First-principles data

Within LDA, Re₂SSeTe₂ in P3m1, No. 156 is found to have an energy of formation of 0.04 eV per atom. TaNb3Bi4 in Pmm2 was studied in PET-MAD-S 1.6+D3(BJ) (machine-learned potential), where its volume equals 22.6 Å³ per atom. AlB2-type hafnium diboride in P6/mmm, No. 191 (-3% [0001] uniaxial strain) was studied in PBE, where its density of states within about 0.2 eV of the Fermi level equals 0.098 states/eV per atom, its energy relative to the unstrained cell equals 11.90 meV/atom and its uniaxial stress, positive in tension equals -12.56 GPa. titanium ruthenium oxide (TiRuO₄) in Cmmm, No. 65 ((100) biaxial strain, ε = +1.5%) was studied in PBE, where its volume equals 11.1 Å³ per atom. BrCu₂N in P3m1, No. 156 (constrained to the Ni₂NBr lattice) was studied in PBE, where its net moment equals 0.17 μB per atom. C₆GeSi₅ in P3m1, No. 156 (+1.5% [11-20] uniaxial strain) was studied in PBE, where its theoretical smallest direct gap equals 3.248 eV. BaNi2PAs in I4mm (-0.5% biaxial strain in the (001) plane) was studied in PBEsol, where its lattice constant a equals 3.941 Å, its lattice constant c equals 11.97 Å, its density equals 6.441 g/cm³, its mean distance to the nearest neighbour equals 2.468 Å, its shortest distance from Ni to its first shell of neighbours equals 2.222 Å and its longest distance from Ni to its first shell of neighbours equals 2.332 Å. the Ti-Ta-Mo compound TiTaMo₂ in Imm2, No. 44 ((100) plane strained biaxially by +3%, remaining dimensions unchanged) was studied in PBEsol, where its density of states within about 0.2 eV of the Fermi level equals 0.872 states/eV per atom, its mean Fermi velocity equals 4.169 10⁵ m/s, its energy relative to the unstrained cell equals 39.02 meV/atom and its mean in-plane stress, positive in tension equals 12.76 GPa. Within PBE, Nb3W4Mo in Cmm2 is found to have a longest distance from W to its first shell of neighbours of 3.236 Å. Within PBEsol, PdIrGeSi in Pmn21 is found to have a density of states within about 0.2 eV of the Fermi level of 0.213 states/eV per atom. Within PBE, Al₄BGa₃N₈ in Pm, No. 6 is found to have a mean distance from the Al site to its 4 nearest neighbours of 1.904 Å. Zn6SSe5 in C2/m was studied in PW91, where its volume equals 19.1 Å³ per atom. Within PBEsol, titanium indium nitride (Ti₃InN₄) in Pm-3m, No. 221 is found to have a volume of 10.2 Å³ per atom. Within r2SCAN+SOC, the Pt-Cu-Al compound Pt₂CuAl₆ in I4/mmm, No. 139 ((001) biaxial strain, ε = +0.75%) is found to have a volume of 16.8 Å³ per atom. Within rSCAN, NbNi9Ga2 in P4/mmm (remark: doubtful: it includes the strain energy of another functional's geometry) is found to have an energy of formation of -0.31 eV per atom. GaAlP2 in R3m was studied in GFN1-xTB (tight binding), where its bulk modulus equals 59 GPa. BaSrTi₂O₆ (BST50) in Amm2, No. 38 was studied in PW91, where its mean electron mass equals 0.63 electron masses. Fe3Co2Ni2 in Cm (+4.5% biaxial strain in the (010) plane, other dimensions held) was studied in MACE-MPA-0 (machine-learned potential), where its energy relative to the unstrained cell equals 55.10 meV/atom and its mean in-plane stress, positive in tension equals 15.22 GPa. A sheet of PtS₃SeTa (-1% in-plane biaxial strain) was studied in PBEsol (remark: doubtful), where its work function equals 4.98 eV. Cd₂S₃SeZn₂ in P3m1, No. 156 ((0001) biaxial strain, ε = +1.5%) was studied in PET-OMAD-S (machine-learned potential), where its volume equals 23.2 Å³ per atom. Within PBE+U, gadolinium thallium vanadium oxide (GdTlVO₄) in Pnma, No. 62 is found to have an energy of formation of -2.58 eV per atom. alpha-titanium in P6₃/mmc, No. 194 ((0001) biaxial strain, ε = +2.4%) was studied in PET-MAD-S 1.6 (machine-learned potential), where its lowest optical phonon at the zone centre (negative if imaginary) equals 110.8 cm⁻¹. Within r²SCAN, hafnium tantalum nitride (HfTaN₂) in P4/nmm, No. 129 is found to have a volume of 11.1 Å³ per atom. zinc blende Sn₀.₅Ge₀.₅ was studied in LDA (VWN) (remark: doubtful), where its density of states within about 0.2 eV of the Fermi level equals 0.076 states/eV per atom.